{"formula": "CuS3SrV", "sg": "Cmcm", "xc": "r²SCAN", "enthalpy of formation [eV per atom]": -1.39}